Formula	Theory	Remark	Energy barrier for the surface reaction from the adsorbed initial state [eV]
conversion of the ring species cyclo[CCH(O)CH2CH2CHCHCH2CH2]* to cyclo[CCH(O)CH2CH2CCHCH2CH2]* with release of H* onto Rh(100)	optB88-vdW//rev-vdW-DF2	the same calculation in rev-vdW-DF2 missed its lab check	0.35
the reaction CHC* → C2* + H* on Ir(100)	RPBE//rev-vdW-DF2	-	1.40